* Ge-I, substitutional tantalum dopant, charge +1, Ta relaxed off the site, like an interstitial beside a vacancy: GGA-PBEsol (remark: from a small supercell, whose images affect the defect strongly; the host's gap nearly or wholly closes in this functional; the force constants are rough; sensitive to a small gap between the defect's levels) stretching force constant between Ta and Ge (the nearest Ge among the neighbors of Ta and of its starting site) 8.1 eV/Å², stretching force constant between Ta and Ge (the 2nd to 4th nearest Ge among the neighbors of Ta and of its starting site) 5.2 eV/Å², stretching force constant between Ta and Ge (the 5th to 6th nearest Ge among the neighbors of Ta and of its starting site) 5.8 eV/Å², stretching force constant between Ta and Ge (the 7th to 8th nearest Ge among the neighbors of Ta and of its starting site) 1.7 eV/Å², stretching force constant between Ta and Ge (the 9th nearest Ge among the neighbors of Ta and of its starting site) 1.6 eV/Å², stretching force constant between Ta and Ge (the 10th nearest Ge among the neighbors of Ta and of its starting site) 0.4 eV/Å²